Computed values

NbMoAgAl5 (Pmm2, no. 25) | BEEF-vdW | electronic DOS in a window of about ±0.2 eV centered on the Fermi energy: 0.358 states/eV per atom
YRh3B (Pm-3m, no. 221), lattice fixed to that of ScRh3B | GGA-PBEsol | electronic DOS in a window of about ±0.2 eV centered on the Fermi energy: 0.634 states/eV per atom
La5Ag4Al (P4/mmm, no. 123) | OFR2 | electronic DOS in a window of about ±0.2 eV centered on the Fermi energy: 0.923 states/eV per atom
TiFe3Al2 (P4/mmm), -1.2% biaxial strain in the (001) plane | PBEsol+SOC | electronic DOS in a window of about ±0.2 eV centered on the Fermi energy: 0.977 states/eV per atom | maximum local spin moment: 0.930 μ_B | maximum magnitude of the site-projected orbital moment: 0.051 μ_B